First-principles data

compound	system	theory	average interatomic distance in the bonds that stretch [angstrom]
hydroxylated (101) face of α-cristobalite SiO2 with 4.9 OH nm⁻² present as single silanols	band of the Si-O stretch of OH bonded to Si (mixed with the bend of OH bonded to Si; motion of the slab's own bonds; 8 modes per cell) at the reacting site before the step O-H* + SiMe3Cl → O-SiMe2Cl* + CH4, 1.6 nm² cell	PBEsol	1.641